With G0W0@ωB97X-D3(BJ)//ωB97X-D3(BJ), we obtain for gaseous Co(CO)2(NO)(SMe2) (name: dicarbonyl(dimethyl sulfide)(nitrosyl)cobalt) (remark: not checked against measurements; spin-contaminated) a binding energy of occupied level 37 (counted from the highest, with levels of like energy grouped) of 25.8 eV, a binding energy of occupied level 38 (counted from the highest, with levels of like energy grouped) of 34.6 eV and a binding energy of occupied level 39 (counted from the highest, with levels of like energy grouped) of 35.1 eV.